DFT results

crystal & space group & case & method & remark & result \\
\hline
MgHgCd$_{2}$S$_{4}$ (magnesium mercury cadmium sulfide) & I$\bar{4}$2m & (102) slab & DFT (r2SCAN) & - & surface energy 0.5 J/m2 \\
TaPd5 & Cmmm & - & DFT (r2SCAN) & - & principal plasma energy ratio ħω_p,mid/ħω_p,max 0.99; planar-surface α$_{s}$ 40 %; visible light transmission (VLT) at 10 nm film thickness 13 %; −Re(ε)/Im(ε) at a wavelength of 633 nm 0.00; reflectance at 633 nm 62 %; reflectance contrast between polarisations at 633 nm 1 points \\
TlMn$_{2}$Cl$_{6}$ (thallium manganese chloride) & P$\bar{3}$1m & - & Boltzmann equation in r²SCAN+U+rVV10 & - & off-diagonal share of the phonon thermal conductivity at 300 K in an r2SCAN+U BTE calculation 24.57 %; r2SCAN+U BTE mode-averaged phonon linewidth normalized by frequency at 300 K 7.14 % \\
Nb3Ni & Pm-3n & (210) surface, no spin & DFT (r2SCAN) & - & electron work function 4.0 eV \\
monoclinic lithium metastannate & C2/c & - & DFT (r2SCAN) & - & bulk modulus B$_{0}$ 99 GPa \\
La$_{3}$ZrSb$_{5}$ (lanthanum zirconium antimonide) & P6$_{3}$/mcm & - & r²SCAN+rVV10 & - & modulus of elasticity in shear 38 GPa; E-modulus 95 GPa \\
ordered Hg$_{0.2}$Cd$_{0.8}$S & R3m & temperature: 300 & hybrid DFT (HSE06) & - & c-axis lattice thermal conductivity at 300 K from the Boltzmann transport equation with HSE06 2.59 W/(m·K) \\
CuAl$_{3}$P$_{2}$Se$_{2}$ & P$\bar{4}$m2 & (001) slab & DFT (r2SCAN) & may be polar & surface energy 1.2 J/m2 \\